DFT results

amorphous InGaZnO4 (a-InGaZnO4), O atom (of a hydroxyl; neighbours Zn at 2.08 Å (which has 4 O), In at 2.22 Å (6 O), Zn at 2.26 Å (5 O); H at 0.969 Å; 0.97 Å from the defect) at interstitial H (charge -1; as a hydroxyl; nearest metals Zn at 2.4 Å, Zn at 2.5 Å, In at 2.6 Å, Zn at 3.0 Å and Ga at 3.4 Å) by r2SCAN ΔSCF (remark: a learned potential made the glass; metals trap two of the electrons, and in HSE06 such forms are almost never as stable as charge +1; without the cell's charged background, about 0.2 eV higher per unit of positive charge) => O 1s core-level shift (CLS) from the mean O binding energy in the pristine film 1.16 eV